r2SCAN run on TiAg (space group Pmma) finished: minimum optical phonon frequency ω_min at the Γ point (imaginary modes negative) = 90.21 cm^-1
SevenNet-0 (machine-learned potential) run on Ta2Ti4CN2 (space group C2) finished: minimum optical phonon frequency ω_min at the Γ point (imaginary modes negative) = 100.9 cm^-1
HSE06 run on B2 AuMg, biaxially strained by +0.75% in the (001) plane (remark: doubtful: the k-mesh, or the interpolation on it, may be too coarse) finished: minimum optical phonon frequency ω_min at the Γ point (imaginary modes negative) = 193.0 cm^-1
PBEsol run on ScAl2N3 (space group P-6m2) finished: minimum optical phonon frequency ω_min at the Γ point (imaginary modes negative) = 156.8 cm^-1
BEEF-vdW run on KrH2 (space group P42/mnm) finished: minimum optical phonon frequency ω_min at the Γ point (imaginary modes negative) = -77.62 cm^-1
PET-MAD-S 1.6 (machine-learned potential) run on V4Rh4Ga2BiSb (space group I-4), on the lattice of Nb4Rh4Ga2BiSb finished: minimum optical phonon frequency ω_min at the Γ point (imaginary modes negative) = 63.40 cm^-1
r2SCAN run on AgCuCdSiS4 (space group I-4) finished: minimum optical phonon frequency ω_min at the Γ point (imaginary modes negative) = 45.72 cm^-1
r2SCAN run on Ta2W4Ti (space group R-3m) finished: minimum optical phonon frequency ω_min at the Γ point (imaginary modes negative) = 125.5 cm^-1
SevenNet-l3i5 (machine-learned potential) run on D022 VPd3, +3% shear deformation between [100] and [001] finished: minimum optical phonon frequency ω_min at the Γ point (imaginary modes negative) = 112.1 cm^-1
rVV10 run on MnPd2In (space group Fm-3m) finished: minimum optical phonon frequency ω_min at the Γ point (imaginary modes negative) = 111.7 cm^-1
r2SCAN run on PbTi2O5 (space group C2), fixed BaTi2O5 cell finished: minimum optical phonon frequency ω_min at the Γ point (imaginary modes negative) = -45.31 cm^-1
rVV10 run on W2C3 (space group P63/mmc), fixed W2N3 cell finished: minimum optical phonon frequency ω_min at the Γ point (imaginary modes negative) = -32.82 cm^-1
r2SCAN+rVV10 run on HfTiSe2Te2 (space group P3m1), fixed HfZrSe2Te2 cell finished: minimum optical phonon frequency ω_min at the Γ point (imaginary modes negative) = 18.81 cm^-1
PBEsol run on K2NiF4-type Ca2SiO4 (space group I4/mmm), +4.5% shear strain between [001] and [100] finished: minimum optical phonon frequency ω_min at the Γ point (imaginary modes negative) = 191.8 cm^-1
r2SCAN+rVV10 run on ZnWO4 (zinc tungstate) (space group I41/a) finished: minimum optical phonon frequency ω_min at the Γ point (imaginary modes negative) = -77.72 cm^-1
HSE06 run on ordered InP0.25Sb0.75 (space group R3m) finished: minimum optical phonon frequency ω_min at the Γ point (imaginary modes negative) = 31.25 cm^-1
PBEsol run on CdZn3Se3Te (space group R3m) finished: minimum optical phonon frequency ω_min at the Γ point (imaginary modes negative) = 49.14 cm^-1
LDA run on MgPd2Cu (space group Fm-3m) finished: minimum optical phonon frequency ω_min at the Γ point (imaginary modes negative) = 152.5 cm^-1
MACE-MPA-0 (machine-learned potential) run on LiZn2AlSe4 (space group I-42m) finished: minimum optical phonon frequency ω_min at the Γ point (imaginary modes negative) = 72.53 cm^-1
PET-OMat-S (machine-learned potential) run on TaPd6Al (space group P4/mmm) finished: minimum optical phonon frequency ω_min at the Γ point (imaginary modes negative) = 99.38 cm^-1
SOGGA run on thortveitite-type indium disilicate, +2% [001] uniaxial strain, lateral dimensions fixed finished: minimum optical phonon frequency ω_min at the Γ point (imaginary modes negative) = 105.6 cm^-1
HSE06 run on ZrNi2P2 (space group I4/mmm), +1% biaxial strain in (100), no Poisson relaxation finished: minimum optical phonon frequency ω_min at the Γ point (imaginary modes negative) = 141.7 cm^-1
r2SCAN run on ScZrRuPt (space group F-43m) finished: minimum optical phonon frequency ω_min at the Γ point (imaginary modes negative) = 108.4 cm^-1
LDA run on SnSb2Te4 (space group R-3m), biaxially strained by +2.4% in the (0001) plane finished: minimum optical phonon frequency ω_min at the Γ point (imaginary modes negative) = 38.12 cm^-1